Simulation summary

Calculations on a neutral S vacancy (4-fold site) in CoVS3 [P21/m] (30-atom cell) with LDA (remark: doubtful: the result may owe much to the strain of another method's geometry) yield a density of states within about 0.4 eV of the Fermi level of 0.703 states/eV per atom.

Calculations on P at the S position (4-fold site) in Sc3S4 [Cmmm] (25% P) with r2SCAN yield a density of states within about 0.4 eV of the Fermi level of 0.195 states/eV per atom.

With HSE06, we obtain for a neutral Al monovacancy (site 8 of 9) in Pt5NiAl9 [P3m1] (45-atom cell) a density of states within about 0.4 eV of the Fermi level of 0.212 states/eV per atom.

With r2SCAN, we obtain for Pt substituting for Ni (next to 4 Co and 4 Ni) in Y2Co5Ni5 [Pmmm] (1 in 10) a density of states within about 0.4 eV of the Fermi level of 0.784 states/eV per atom, a spin polarisation near the Fermi level of -61.10 %, a net spin moment of the cell of 20.36 μB and a largest spin moment on one atom of 1.919 μB.

With r2SCAN, we obtain for CaAg3Ga2 [P6/mmm] a density of states within about 0.4 eV of the Fermi level of 0.372 states/eV per atom.

Calculations on HfNbCuSi2 [C2/m] with PBEsol yield a density of states within about 0.4 eV of the Fermi level of 0.287 states/eV per atom.

With LDA, we obtain for a neutral Zn monovacancy in La3ZnO [Imma] (30-atom cell) a density of states within about 0.4 eV of the Fermi level of 0.773 states/eV per atom.

Calculations on Cu at the Au position (8-fold site) in Sr3Au3Al2 [P2_1/m] (1 in 12) with r2SCAN yield a density of states within about 0.4 eV of the Fermi level of 0.559 states/eV per atom.

Calculations on a neutral B interstitial in MoCrPt14 [P4/mmm] (32-atom cell) with r²SCAN-L yield a density of states within about 0.4 eV of the Fermi level of 1.029 states/eV per atom, a spin polarisation near the Fermi level of 15.05 %, a net spin moment of the cell of 5.594 μB and a largest spin moment on one atom of 2.887 μB.

With HSE12s, we obtain for Zr2PdAu3 [P4mm] a density of states within about 0.4 eV of the Fermi level of 0.303 states/eV per atom.

With HSE12s, we obtain for Ti4AuN3 [P6_3/mmc] a density of states within about 0.4 eV of the Fermi level of 0.315 states/eV per atom.

With PBEsol, we obtain for TiMnCo2 [P4/mmm] a density of states within about 0.4 eV of the Fermi level of 0.608 states/eV per atom, a spin polarisation near the Fermi level of -1.51 % and a largest spin moment on one atom of 2.960 μB.

With WC, we obtain for ZrMn6AlSn5 [P-6m2] a density of states within about 0.4 eV of the Fermi level of 0.594 states/eV per atom, a spin polarisation near the Fermi level of 3.85 % and a largest spin moment on one atom of 2.274 μB.

Calculations on TaIrRhZn [I-4m2] with HSE06 yield a density of states within about 0.4 eV of the Fermi level of 0.226 states/eV per atom.

With WC, we obtain for a neutral Ba monovacancy (site 1 of 2) in Ba3Nb2TiO9 [P-3m1] (30-atom cell) a density of states within about 0.4 eV of the Fermi level of 0.178 states/eV per atom.

With r2SCAN, we obtain for Ga substituting for Ge in Fe3Co4Ge2 [P-3m1] (1 in 8) a density of states within about 0.4 eV of the Fermi level of 0.380 states/eV per atom, a spin polarisation near the Fermi level of -19.19 %, a net spin moment of the cell of 58.64 μB and a largest spin moment on one atom of 3.087 μB.